compound, symmetry, system, theory, total magnetic moment difference (cell with one vacancy minus perfect cell) [Bohr magnetons]
K₂AgP, #63, neutral point defect Vac_Ag, r2SCAN+rVV10, 1
monoclinic FeAsO₄, -, neutral point defect Vac_O, r2SCAN+rVV10, 0.00
BaIrSi₃, #107, neutral point defect Vac_Ba, r2SCAN meta-GGA, 0.00
Mg₂InN, #194, neutral point defect Vac_In, r2SCAN meta-GGA, 0.00
Na₂BiNbO₆, #14, neutral point defect Vac_O, r2SCAN meta-GGA, 0.00
Ba₂AgBiTe, #194, neutral point defect Vac_Ag, r2SCAN+rVV10, 0.00
Li₂MgHf₂N₄, #6, neutral point defect Vac_N, r2SCAN meta-GGA, 0.00
Zr₄AlC₃, #194, neutral point defect Vac_Al, r2SCAN meta-GGA, 0.00